DFT results

## Ru2GeSi (space group P21)
GGA-PBEsol results
⟨d_NN⟩ (Ru site, 13-fold coordination): 2.724 Å